At the isotropic Eliashberg theory in r2SCAN level, zirconium tantalum nitride (Zr<sub>6</sub>TaN<sub>7</sub>) in No. 148 shows a T<sub>c</sub> (isotropic Migdal–Eliashberg) of 17.5 K.

According to DFT-r2SCAN, Al1 Br2 Ga1 Se2 in No. 6 has a calculated bandgap energy of 2.91 eV.

At the DFT-r2SCAN level, Be3 Ge1 N5 P1 in No. 1 shows a total magnetic moment per atom of 0.00 μ_B/atom.

At the a fit to the RPA's screening (on r2SCAN's bands) level, YVO4 in I41/amd shows an inverse screening length of 1.39 Å⁻¹.